Computed values

bare α-quartz SiO2(0001), closed by siloxane bridges, band of the rock of CH3 bonded to C (mixed with the C-C stretch of CH3 bonded to C; the highest in wavenumber of 4 such; 4 modes per cell) at the reacting site after the step Hf(NEtMe)4 → Hf(NEtMe)3* + NEtMe*, slab model with a cell area of 1.4 nm² by r2SCAN+rVV10 (remark: such values missed their lab check in r2SCAN+rVV10; the product may have lower forms) -> harmonic freq. (intensity-weighted avg.) 1078 cm⁻¹, harmonic frequency ω of the deuterated analog (D for H) 896 cm⁻¹
H-terminated Si(110) (apart from the reaction site), band of the Si-H stretch of SiH3 bonded to Si (3 modes per cell) at the reacting site after the step SiH4(g) → SiH3* + H* (at two bonded surface atoms (bare Si and bare Si)), slab model with a cell area of 1.3 nm² by r2SCAN+rVV10 (remark: the product may have lower forms) -> harmonic freq. (intensity-weighted avg.) 2220 cm⁻¹, fundamental frequency in the Morse oscillator model 2143 cm⁻¹, harmonic frequency ω of the deuterated analog (D for H) 1598 cm⁻¹